First-principles data

[PBEsol + Boltzmann transport with a constant mean free path] CaAgBi (P63/mmc), r2SCAN structure (remark: not checked against measurements; without dispersion, so weakly bound layers or chains may lie too far apart; its Fermi surface is small, so slight doping could change this greatly): orbital MR (B ⊥ I, Bλ = 100 T nm, three-axis average) = 4.7 %, orbital MR (B ⊥ I, Bλ = 1000 T nm, three-axis average) = 160 %, relative resistivity change from orbital motion in a longitudinal magnetic field, averaged over three axes at Bℓ = 100 T nm = 0.97 %, relative resistivity change from orbital motion in a longitudinal magnetic field, averaged over three axes at Bℓ = 1000 T nm = 12 %
[r2SCAN + Boltzmann transport with a constant mean free path] B19 AuCd, r2SCAN structure, axes b < a < c (remark: not checked against measurements): orbital MR (B ⊥ I, Bλ = 100 T nm, three-axis average) = 1.5 %, orbital MR (B ⊥ I, Bλ = 1000 T nm, three-axis average) = 31 %, relative resistivity change from orbital motion in a longitudinal magnetic field, averaged over three axes at Bℓ = 100 T nm = 0.51 %, relative resistivity change from orbital motion in a longitudinal magnetic field, averaged over three axes at Bℓ = 1000 T nm = 9.2 %